1. Cd2Ag4Ac (I4/mmm): DFT-r2SCAN Ac-6d N(EF) per eV per Ac atom 1.18, Ac-5f N(EF) per eV per Ac atom 0.22, Ag-4d N(EF) per eV per Ag atom 0.039, Cd-4d N(EF) per eV per Cd atom 0.008
2. ZrNaS2 (R-3m): DFT-r2SCAN Zr-4d N(EF) per eV per Zr atom 1.16, S-3p N(EF) per eV per S atom 0.11
3. AlAgCa (Imma): DFT-r2SCAN Ca-3d N(EF) per eV per Ca atom 0.48, Ag-4d N(EF) per eV per Ag atom 0.050, Al-3p N(EF) per eV per Al atom 0.43
4. Sc8Si3Te4Se (R-3m): DFT-r2SCAN Sc-3d N(EF) per eV per Sc atom 0.55, Si-3p N(EF) per eV per Si atom 0.068, Te-5s N(EF) per eV per Te atom 0.001, Te-5p N(EF) per eV per Te atom 0.059, Se-4p N(EF) per eV per Se atom 0.031
5. Zr12RhIn3 (P4/mmm): DFT-r2SCAN Zr-4d N(EF) per eV per Zr atom 1.07, Rh-4d N(EF) per eV per Rh atom 0.90, In-5s N(EF) per eV per In atom 0.024, In-5p N(EF) per eV per In atom 0.28
6. Al8ZrSc3 (P3m1): DFT-r2SCAN Sc-3d N(EF) per eV per Sc atom 0.95, Zr-4d N(EF) per eV per Zr atom 1.17, Al-3p N(EF) per eV per Al atom 0.17
7. AuSc6Se5 (C2/m): DFT-r2SCAN Au-5d N(EF) per eV per Au atom 0.064, Sc-3d N(EF) per eV per Sc atom 0.53, Se-4p N(EF) per eV per Se atom 0.047
8. MgCuAs2 (Fmmm): DFT-r2SCAN Cu-3d N(EF) per eV per Cu atom 0.21, As-4s N(EF) per eV per As atom 0.021, As-4p N(EF) per eV per As atom 0.56
9. Au2Ge2Bi (I4/mmm): DFT-r2SCAN Au-5d N(EF) per eV per Au atom 0.097, Ge-4s N(EF) per eV per Ge atom 0.081, Ge-4p N(EF) per eV per Ge atom 0.28, Bi-6s N(EF) per eV per Bi atom 0.015, Bi-6p N(EF) per eV per Bi atom 0.62
10. PtSnGe (F-43m): DFT-r2SCAN Pt-5d N(EF) per eV per Pt atom 0.23, Sn-5s N(EF) per eV per Sn atom 0.12, Sn-5p N(EF) per eV per Sn atom 0.23, Ge-4s N(EF) per eV per Ge atom 0.094, Ge-4p N(EF) per eV per Ge atom 0.26
11. GaRh3 (Imm2): DFT-r2SCAN Rh-4d N(EF) per eV per Rh atom 1.15, Ga-4s N(EF) per eV per Ga atom 0.12, Ga-4p N(EF) per eV per Ga atom 0.17
12. RuFeMn2 (F-43m): DFT-r2SCAN Mn-3d N(EF) per eV per Mn atom 0.56, Fe-3d N(EF) per eV per Fe atom 1.34, Ru-4d N(EF) per eV per Ru atom 0.51
13. Ni10TbSi2 (P4/nmm): DFT-r2SCAN Tb-5d N(EF) per eV per Tb atom 0.20, Ni-3d N(EF) per eV per Ni atom 0.87, Si-3p N(EF) per eV per Si atom 0.22
14. AuV4C3 (P63/mmc): DFT-r2SCAN V-3d N(EF) per eV per V atom 1.01, Au-5d N(EF) per eV per Au atom 0.13, C-2p N(EF) per eV per C atom 0.054
15. Ga3Ru6Mn6Ge (R-3m): DFT-r2SCAN Mn-3d N(EF) per eV per Mn atom 0.46, Ru-4d N(EF) per eV per Ru atom 0.70, Ga-4s N(EF) per eV per Ga atom 0.023, Ga-4p N(EF) per eV per Ga atom 0.13, Ge-4s N(EF) per eV per Ge atom 0.022, Ge-4p N(EF) per eV per Ge atom 0.090
16. SnIrLa (P-62m): DFT-r2SCAN La-5d N(EF) per eV per La atom 0.74, La-4f N(EF) per eV per La atom 0.10, Ir-5d N(EF) per eV per Ir atom 0.49, Sn-5s N(EF) per eV per Sn atom 0.028, Sn-5p N(EF) per eV per Sn atom 0.56